Within r²SCAN, EuSn (Cmcm) is found to have a pressure coefficient dω/dp of the highest optical phonon of 4.7 cm-1/GPa, a Gruneisen parameter of the highest phonon mode of 1.20, a minimum of −∂ln ωi/∂ln V over modes with ωi ≥ 50 cm-1 of 1.1 and a bulk modulus of 40 GPa.

LiNbO3-type lithium osmate (R3c) (for T = 300 K) was studied in r²SCAN, where its median mean free path Λ of thermal energy carriers equals 60 nm, its κ-weighted median phonon speed equals 3.4 km s⁻¹ and its median phonon lifetime (heat-carrying modes) equals 18 ps.

Within r2SCAN+U+rVV10, CsTiI3 (C2/c) is found to have a formation energy relative to the convex hull of 0.0 meV/atom, a density of 4.68 g cm⁻³ and a spin-orbit-corrected formation energy per atom of -1.349 eV per atom.

Within r²SCAN, orthorhombic strontium hydride is found to have an average phonon frequency of the Sr atoms of 119 cm⁻¹ and an average phonon frequency of the H atoms of 802 cm⁻¹.

ordered Cd₀.₈Zn₀.₂Te (R3m) was studied in r2SCAN + spin-orbit coupling (remark: The undoped crystal's own electrons and holes change the coefficient by 10 μV/K or more up to 10¹⁸ per cm³ at 900 K, and the second set's often at heavier doping and lower temperature too. Those values hang on the gap, and on giving electrons and holes the same relaxation time. r2SCAN usually makes a gap too narrow. HSE06 gives these bands a gap of 1.28 eV), where its S_undoped(600 K) with DOS scattering equals -779 μV K⁻¹ and its S_undoped(900 K) with DOS scattering equals -520 μV K⁻¹.

Within r²SCAN, SrSnTeO6 (P312) is found to have a Fröhlich coupling constant α for electrons of 2.12, an Eb (electron polaron) of 122 meV, an electron polaron effective mass of 0.66 m_e, a valence-band Fröhlich constant of 6.98 and an average longitudinal optical (LO) phonon energy of 56 meV.

bismuth oxyselenide (I4/mmm) was studied in r²SCAN, where its Fröhlich polaron binding energy Ep (hole) equals 63 meV and its electron polaron binding energy (Fröhlich model) equals 28 meV.

Cr2 Mn1 S1 Se3 (Cm) (for T = 300 K) was studied in r²SCAN, where its force from third-order IFCs as % of that from second-order IFCs at classical thermal displacements equals 17, its percentage share of four-phonon interactions in the scattering of heat-conducting phonons equals 6 and its tunnelling contribution as a percentage of thermal conductivity equals 3.